Simulation summary

Al₂CuNiCo (space group P3m1, trigonal), (112̄0) face, d_slab = 3.9 Å
functional: EAM (force field)
surface energy per unit area: 1.23 J/m2

IrCr₃ (space group Pm3̄n, cubic), Li at the Ir position, substitution level 1/8
functional: r²SCAN
DOS within ~0.4 eV of E_F: 1.170 states/eV per atom

GaAuBa₄ (space group P4/mmm, tetragonal), La at the Ba position (next to 5 Ba and 4 Ga), substitution level 1/16
functional: SOGGA11
remark: doubtful: it includes the strain energy of another functional's geometry
substitution energy: 0.04 eV

ZnMgS₂ (space group P3m1, trigonal), (112̄0) face, d_slab = 3.9 Å
functional: HSE06
calculated lowest direct bandgap: 4.456 eV

Cu₂MgO₃ (space group Pmmn, orthorhombic), F at the O position (4-fold site), substitution level 1/24
functional: r2SCAN-L
DOS within ~0.4 eV of E_F: 0.385 states/eV per atom

Zn₂AuZr (space group F4̄3m, cubic), (1 1 0) face, d_slab = 11.4 Å
functional: r2SCAN+rVV10+SOC
surface energy per unit area: 1.51 J/m2

Y₄Ba₃O₉ (space group R3, rhombohedral), Pb at the Y position (site 2 of 4), substitution level 1/8
functional: PBEsol
remark: doubtful
net spin magnetisation per cell: 0.875 μB
largest on-site spin moment: 0.117 μB

TiPt4S10 (space group P-3m1), neutral S vacancy (site 1 of 5), 45-atom cell, from the pure elements
functional: r2SCAN+D3(BJ)
E_form: 2.39 eV

BiSc₈Sb₅ (space group I4̄, tetragonal), Pb at the Sb position (site 1 of 2), substitution level 1/10
functional: MS2
DOS within ~0.4 eV of E_F: 0.927 states/eV per atom

Zn₃Cu₂Ta (space group P4/mmm, tetragonal)
functional: HSEsol+SOC
DOS within ~0.2 eV of E_F: 0.279 states/eV per atom

SnAuAgBaSe₄ (space group C2, monoclinic)
functional: r²SCAN
cell volume per atom: 29.3 A^3/atom

NiPtCo₄Fe₄ (space group Amm2, orthorhombic), (0 1 0) face, d_slab = 5.4 Å
functional: PBEsol
average nearest-neighbor distance: 2.447 Å
z_max − z_min of the slab's atomic positions: 3.737 Å
shortest interatomic distance d_min: 2.379 Å